Computed values

DFT-r2SCAN run on ScAgSn [No. 186], (10-10) surface, 15.8 Å slab finished: vacuum work function = 4.56 eV
DFT-r2SCAN run on HfZr5Ru4 [No. 123] finished: volume = 18.3 Å³/atom
DFT-PBEsol run on RaCd2P2 [No. 164] finished: elastic-constant Debye temperature TD = 250.2 K
DFT-PBEsol run on MgY3Cu8 [No. 8], gold substituting for copper (site 3 of 4), 1-in-24 replacement finished: DOS near EF (about ±0.4 eV) = 0.592 states/eV per atom
MS2 run on Cu5AuSn2 [No. 38], arsenic substituting for tin (site 2 of 2), 25% As doping finished: DOS near EF (about ±0.4 eV) = 0.285 states/eV per atom
DFT-r2SCAN run on NiZn2Al6 [No. 189], (10-10) surface, 6.0 Å slab finished: surface formation energy = 0.96 J m⁻²
DFT-HSE06 run on chalcopyrite silver aluminum telluride, iron substituting for aluminum, 10% Fe doping finished: lattice parameter along the a axis = 6.378 angstrom, c = 12.11 angstrom, average nearest-neighbor distance at the 4-coordinate dopant site = 2.616 angstrom, relative change in volume per atom = -0.122 %
DFT-PBEsol run on Mg5ZnGa6 [No. 71] (remark: without LO-TO splitting) finished: maximum zone-center phonon frequency (no LO-TO splitting) = 265 cm^-1
DFT-r2SCAN run on SrPd12 [Immm], neutral N interstitial, 26-atom cell finished: maximum change in position of a host atom = 0.082 angstrom
DFT-PBEsol run on Ti2Pd3Ag [P4/mmm], (101) surface, 11.0 Å film finished: average nearest-neighbor distance = 2.612 angstrom, slab thickness d between the centres of the outermost atoms = 9.937 angstrom, shortest interatomic distance d_min = 2.483 angstrom
DFT-r2SCAN run on tetrataenite (NiFe), tantalum substituting for iron, 1-in-16 replacement finished: DOS near EF (about ±0.4 eV) = 0.604 states/eV per atom, spin polarisation in the vicinity of the Fermi level = -50.74 %, net spin magnetisation per cell = 51.51 μ_B, largest on-site spin moment = 3.055 μ_B
HSE06+D3(BJ) run on TaSn4S6Se4 [No. 156], phosphorus substituting for sulfur (site 6 of 6), 1-in-18 replacement finished: DOS near EF (about ±0.4 eV) = 0.217 states/eV per atom
DFT-HSE06 run on Cs2SeF4Cl2 [No. 87] finished: calculated band-gap energy = 3.97 eV
rMS-RPBEl run on NaZr2AsTe2 [No. 166] finished: calculated band-gap energy = 0.00 eV
DFT-PBEsol run on LaCu2InO4 [No. 164], neutral copper-on-lanthanum antisite defect, 32-atom supercell finished: net spin magnetisation per cell = 2 μ_B, largest on-site spin moment = 0.707 μ_B
RS-DDH run on K2ZnSi2O6 [No. 20], phosphorus substituting for oxygen (site 4 of 4), 1-in-24 replacement finished: calculated occupied-unoccupied gap = 3.894 eV, net spin magnetisation per cell = 1 μ_B, largest on-site spin moment = 0.414 μ_B
optB88-vdW run on Zr2Rh2In [No. 127] finished: calculated band-gap energy = 0.00 eV
HSE06+D3 run on CaMgSbI [No. 166], freestanding sheet, 1-layer-thick film finished: calculated band-gap energy = 2.10 eV
DFT-HSE06 run on Ag4Cu [No. 12] finished: DOS near EF (about ±0.4 eV) = 0.233 states/eV per atom
DFT-HSE06 run on Ag4TiSiTe6 [Cm] finished: formation enthalpy = -0.28 eV/atom
SCAN run on Ba2SrS3 [P-3m1], (10-10) surface, 11.4 Å film finished: EA = 2.13 eV
DFT-HSE06 run on Y5PtAu4 [No. 123], (101) surface, 3.5 Å slab finished: calculated band-gap energy = 0.00 eV
DFT-PBEsol run on Mg3RhAg2, film with its surfaces parallel to the (101) planes, thickness ≈ 9 Å, indices referred to the ordered cell, Au substituted for the outermost Ag finished: vacuum work function = 3.98 eV
DFT-HSE06 run on Ti5Ni7 [No. 164], (10-10) surface, 8.2 Å slab finished: DOS near EF (about ±0.2 eV) = 0.652 states/eV per atom